{"formula": "amorphous InGaZnO4 of low density (5.24 g/cm³)", "case": "O atom (bonded to 2 Ga and 1 Zn; 3.70 Å from the defect) at interstitial H (charge -1; as a hydroxyl; nearest metals Zn at 2.6 Å, In at 2.7 Å, In at 2.7 Å, Ga at 3.0 Å and Ga at 3.3 Å)", "xc": "LAK on r2SCAN geometries", "remark": "such values missed their lab check; a learned potential made the glass; metals trap two of the electrons, and in HSE06 such forms are almost never as stable as charge +1; includes a lasting rearrangement of the glass", "¹⁷O NMR quadrupolar coupling parameter C_Q [MHz]": 5.40}
{"formula": "a-InGaZnO (In:Ga:Zn = 1:3:2)", "case": "O atom (bonded to 1 In and 2 Ga; 2.45 Å from the defect) at an O vacancy holding one H (charge +1; as H on metal; the missing O was bonded to 2 In and 1 Ga; nearest metals Ga at 1.8 Å, In at 2.1 Å, In at 2.2 Å, Ga at 3.1 Å and Ga at 3.2 Å)", "xc": "HSE06 on r2SCAN geometries", "remark": "such values missed their lab check; a learned potential made the glass", "¹⁷O NMR quadrupolar coupling parameter C_Q [MHz]": 6.10}
{"formula": "amorphous ternary oxide containing gallium and zinc in a mole ratio of 1 to 1", "case": "O atom (bonded to 2 Ga and 1 Zn at 1.84 to 2.12 Å), defect-free, quenched sample 2", "xc": "r2SCAN with semicore states", "remark": "such values missed their lab check; a learned potential made the glass", "¹⁷O NMR quadrupolar coupling parameter C_Q [MHz]": 5.80}
{"formula": "amorphous In-Zn oxide (In:Zn = 1:2)", "case": "O atom (bonded to 2 In and 2 Zn; 2.72 Å from the defect) at an O vacancy (charge 0; the missing O was bonded to 2 In and 2 Zn; nearest metals In at 1.5 Å, Zn at 1.9 Å, In at 2.6 Å, Zn at 3.0 Å and Zn at 3.0 Å)", "xc": "HSE06 on r2SCAN geometries", "remark": "such values missed their lab check; a learned potential made the glass", "¹⁷O NMR quadrupolar coupling parameter C_Q [MHz]": 2.30}
{"formula": "a-InGaZnO (In:Ga:Zn = 1:1:4)", "case": "O atom (bonded to 4 Zn; 2.72 Å from the defect) at interstitial H (charge +1; as a hydroxyl; nearest metals Zn at 2.3 Å, Zn at 2.4 Å, Zn at 2.5 Å, Zn at 2.6 Å and In at 2.7 Å)", "xc": "LAK on r2SCAN geometries", "remark": "such values missed their lab check; a learned potential made the glass", "¹⁷O NMR quadrupolar coupling parameter C_Q [MHz]": 1.72}
{"formula": "a-InGaZnO (In:Ga:Zn = 1:1:2)", "case": "O atom (bonded to 1 In, 1 Ga and 2 Zn; 3.61 Å from the defect) at interstitial H (charge -1; as a hydroxyl; nearest metals Zn at 2.6 Å, Zn at 2.6 Å, Ga at 2.6 Å, Ga at 2.6 Å and In at 2.9 Å)", "xc": "r2SCAN", "remark": "such values missed their lab check; a learned potential made the glass; metals trap two of the electrons, and in HSE06 such forms are almost never as stable as charge +1; includes a lasting rearrangement of the glass", "¹⁷O NMR quadrupolar coupling parameter C_Q [MHz]": 4.01, "electric field gradient asymmetry parameter": 0.48}
{"formula": "a-InGaZnO (In:Ga:Zn = 3:1:2)", "case": "O atom (bonded to 3 In at 2.08 to 2.18 Å), defect-free, quenched sample 2", "xc": "r2SCAN with semicore states", "remark": "such values missed their lab check; a learned potential made the glass", "¹⁷O NMR quadrupolar coupling parameter C_Q [MHz]": 5.03}
{"formula": "a-InGaZnO (In:Ga:Zn = 2:2:1)", "case": "O atom (bonded to 2 In and 2 Ga; 3.77 Å from the defect) at interstitial H (charge -1; as a hydroxyl; nearest metals Ga at 2.4 Å, Zn at 2.6 Å, Zn at 2.6 Å, In at 2.8 Å and Ga at 2.9 Å)", "xc": "HSE06 on r2SCAN geometries", "remark": "such values missed their lab check; a learned potential made the glass; it may ionize in a larger cell; metals trap two of the electrons, and in HSE06 such forms are almost never as stable as charge +1", "¹⁷O NMR quadrupolar coupling parameter C_Q [MHz]": -1.59}
{"formula": "a-InGaZnO (In:Ga:Zn = 4:2:3)", "case": "O atom (bonded to 1 In, 2 Ga and 1 Zn at 1.86 to 2.17 Å), defect-free, quenched sample 1", "xc": "HSE06 on r2SCAN geometries", "remark": "such values missed their lab check; a learned potential made the glass", "¹⁷O NMR quadrupolar coupling parameter C_Q [MHz]": 3.08}
{"formula": "amorphous ternary oxide containing indium and gallium in a mole ratio of 1 to 2", "case": "O atom (bonded to 3 Ga at 1.84 to 1.88 Å), defect-free, quenched sample 1", "xc": "r2SCAN with semicore states", "remark": "such values missed their lab check; a learned potential made the glass", "¹⁷O NMR quadrupolar coupling parameter C_Q [MHz]": 6.07}
{"formula": "amorphous ternary oxide containing gallium and zinc in a mole ratio of 1 to 5", "case": "O atom (bonded to 4 Zn; 3.56 Å from the defect) at interstitial H (charge +1; as a hydroxyl; nearest metals Zn at 2.4 Å, Zn at 2.4 Å, Zn at 2.6 Å, Zn at 2.8 Å and Zn at 2.8 Å)", "xc": "r2SCAN", "remark": "such values missed their lab check; a learned potential made the glass; includes a lasting rearrangement of the glass", "¹⁷O NMR quadrupolar coupling parameter C_Q [MHz]": -3.96, "electric field gradient asymmetry parameter": 0.65}
{"formula": "amorphous ternary oxide containing indium and gallium in a mole ratio of 3 to 1", "case": "O atom (bonded to 4 In; 3.71 Å from the defect) at an O vacancy (charge +2; the missing O was bonded to 4 In; nearest metals In at 2.4 Å, In at 2.5 Å, In at 2.6 Å, In at 3.1 Å and In at 3.2 Å)", "xc": "LAK on r2SCAN geometries", "remark": "such values missed their lab check; a learned potential made the glass; includes a lasting rearrangement of the glass", "¹⁷O NMR quadrupolar coupling parameter C_Q [MHz]": -3.62}